DFT results

c-silicon, pair made of substitutional carbon and a fluorine interstitial, in its lowest form at each charge / DD-r2SCAN / relaxation volume ΔV_rel of the +1 charge state, Fermi energy at the valence band edge: -12.1 Å³ / V_rel (q = +1, E_F = CBM): -14.8 Å³ / (dE_f/dε_∥)_min over orientations, (001) biaxial strain, tension positive, q = +1, E_F = E_VBM: 76 meV/% / maximum dE_f/dε over defect orientations for biaxial tensile strain in the (001) plane, q = +1, E_F at the VBM: 104 meV/% / lowest slope of formation energy vs. tensile strain among defect orientations, uniaxial stress along [110], charge +1, Fermi level at the valence band maximum: -10 meV/% / upper limit over orientations of the formation energy vs. tensile strain slope, uniaxial stress along [110], charge +1, Fermi energy at the valence band edge: 91 meV/%
aqueous conversion of [B(O2)(OH)3]²⁻ (tetrahedral, singlet, ligand bound by 1 O) to [BO2(HO2)]²⁻ (trigonal planar, singlet, ligand bound by 1 O, protonated at O), balanced by liquid water; ligand, in any protonation state: peroxide / LC-ωPBE-D3(BJ)/SMD//B3LYP-D4 with no outer waters (remark: not checked against measurements) / standard free energy change ΔG° at 25 °C: 7.2 kJ/mol
the 180° domain wall on (10-10) in wurtzite Al0.417Ga0.583N, the zigzag inversion boundary IDB*, one random arrangement of 216 sites / HSE06 on r2SCAN+rVV10 geometries (remark: not checked against measurements) / γ_DW: 301 mJ/m² / mean E_b for domain wall motion by one step, wall kept flat: 564 mJ/m²
gas-phase dissociative electron attachment e⁻ + AlMe2(NHMe) → AlMe2⁻ + NHMe / B2GP-PLYP-D3(BJ)//ωB97X-D3(BJ) (remark: not checked against measurements) / reaction threshold energy from thermochemistry at 0 K: 3.53 eV